monoclinic ZrO2 in P21/c, F on O's site next to Ti on Zr's site, charge -1, spin 1, on the O site with 3 Zr at a mean 2.09 Å, about C1 symmetry, nucleus: O with 3 Zr at 2.11 to 2.22 Å and 1 Ti at 2.18 Å, 2.18 Å from the atom with the most spin / r2SCAN on HSE06 geometries / quadrupole coupling eQVzz/h of ¹⁷O 0.48 MHz / net spin on the atom (in its Voronoi cell) 0.044 electrons
amorphous In-Ga oxide (In:Ga = 3:1), O atom (bonded to 4 In; 2.80 Å from the defect) at an O vacancy (charge +2; the missing O was bonded to 3 In and 1 Ga; nearest metals In at 2.0 Å, In at 2.0 Å, Ga at 2.2 Å, In at 2.6 Å and Ga at 3.7 Å) / r2SCAN (remark: such values missed their lab check; a learned potential made the glass) / quadrupole coupling C_Q of ¹⁷O 6.59 MHz / field-gradient asymmetry η 0.27
zinc-blende SiGe in F-43m, Ni on Si's site, an ordered alloy, charge -1, spin 1/2, about Cs symmetry, nucleus: Ge with 1 Ni at 2.29 Å and 3 Si at 2.35 to 2.43 Å, 2.29 Å from the atom with the most spin / PBEsol on HSE06 geometries (remark: not the lowest state that a search found; not HSE06's ground state) / net spin on the atom (in its Voronoi cell) 0.004 electrons
a-GaZnO (Ga:Zn = 1:2), O atom (bonded to 1 Ga and 3 Zn; 2.68 Å from the defect) at an O vacancy holding one H (charge +1; as H on metal; the missing O was bonded to 3 Ga; nearest metals Ga at 1.8 Å, Ga at 1.9 Å, Ga at 2.5 Å, Zn at 3.4 Å and Zn at 3.6 Å) / LAK on r2SCAN geometries (remark: such values missed their lab check; a learned potential made the glass; includes a lasting rearrangement of the glass) / quadrupole coupling C_Q of ¹⁷O -2.46 MHz
surface-fluorinated monoclinic ZrO2(-111) (F coverage: 18.0 atoms/nm²), reaction Zr(CH3)2* + 2 F* → Zr vacancy + ZrF2(CH3)2(g) at a top Zr atom (originally bonded to 6 F; already out on the surface, 6.4 Å from its lattice site), with surface reconstruction, 1.33 nm² surface cell / rev-vdW-DF2//r2SCAN+rVV10 (remark: not checked against measurements; includes a rearrangement of the surface; the surface has many rebuilt forms, and lower ones may exist; the surface is metastable, as it has a lower form) / desorption energy of the etch product 1.57 eV
gas-phase ion-pair formation e⁻ + NMe3 → NMe2⁺ (rearranged) + CH3⁻ + e⁻, parent molecule: trimethylamine / CCSD(T)//ωB97X-D3(BJ) (remark: not checked against measurements) / thermochemical threshold energy at 0 K 8.98 eV
bare, unpassivated (110) InAs, Cl atom (in Cl3Ti; bonded to Ti; one of 3 alike) of the adsorbed product of the step TiCl4 → TiCl3* + Cl*, surface concentration Γ = 0.64 nm⁻² / PBEsol ΔSCF on r2SCAN+rVV10 geometries (remark: not checked against measurements; the product may have lower forms) / core-level Cl 2p3/2 binding-energy shift (relative to Cl bonded to Ti in gaseous TiCl4) -1.91 eV
amorphous In-Ga-Zn oxide (In:Ga:Zn = 3:2:1), nearest metal to an H on metal at interstitial H (charge -1) / LAK ΔSCF on r2SCAN geometries (remark: not checked against measurements; a learned potential made the glass; without the cell's charged background, about 0.2 eV higher per unit of positive charge; some sites include a lasting rearrangement of the glass; most sites probably have a lower form) / core-level Ga 2p binding-energy shift (relative to its element's mean in the defect-free film, mean over 9 sites where that is Ga) -0.19 eV / core-level Ga 2p binding-energy shift (relative to its element's mean in the defect-free film, lowest of 9 sites where that is Ga) -0.39 eV / core-level Ga 2p binding-energy shift (relative to its element's mean in the defect-free film, highest of 9 sites where that is Ga) 0.08 eV / core-level Ga 2p binding-energy shift (relative to its element's mean in the defect-free film, mean over the 3 sites where it's bonded to 3 O and 1 H) -0.09 eV / core-level Ga 2p binding-energy shift (relative to its element's mean in the defect-free film, mean over the 4 sites where it's bonded to 4 O and 1 H) -0.19 eV / core-level Zn 2p binding-energy shift (relative to its element's mean in the defect-free film, mean over 7 sites where that is Zn) -0.15 eV
CdI2-type HfS2, Ti interstitial (Ti_{i}) / HSE06 (remark: the guest may have taken a host atom's site) / distance from the Ti atom to its nearest neighbour, S (charge +4) 2.31 Å
bare cubic TaN(100), distorted, Sn atom (in C6H18N3Sn; bonded to 3 N, and to Ta of the surface) of reacted Sn(NMe2)4 (split into C6H18N3Sn (on Ta) and C2H6N (on Ta)), coverage 0.65 per nm² / RPBE ΔSCF on r2SCAN+rVV10 geometries (remark: its lab check passed, but had no case like this; the thin slab distorts; the surface is metastable, as it has a lower form; the slab is probably too thin, so it may be 0.4 eV off; its calibration, in a metal, may not carry over; other products may be lower) / core-level Sn 3d5/2 binding energy (from the Fermi level, calibrated to one measured line) 486.42 eV
oxidation of the Si–H bond in the silicon cluster model Si(SiH3)3–H by HO2⁻ in aqueous solution, cluster-continuum, 1 added explicit waters, etchant at 1 M, stepwise oxidative path / ωB97M-V/SMD//B3LYP-D4 (remark: this method missed its lab check; in ωB97M-V/SMD it lies below a neighboring minimum, so is no barrier from that side; with so few waters the separated reactants lie too high, so the etchant seems too reactive) / Gibbs energy of the first transition state relative to the separated reactants (Si-O forms, 25 °C) 25.6 kJ/mol
bare Rh(111), Pt atom (bonded to 4 C, and to 3 Rh of the surface) of intact adsorbed Pt(MeCp)Me3, coverage 1.01 per nm² / RPBE ΔSCF on r2SCAN+rVV10 geometries (remark: not checked against measurements; partly dissociated, with a bond stretched by over 18%; less sure for a transition metal in a compound) / core-level Pt 4f7/2 binding-energy shift (relative to Pt bonded to 8 C in gaseous Pt(MeCp)Me3, after adding the adsorbate-free surface's work function) -1.40 eV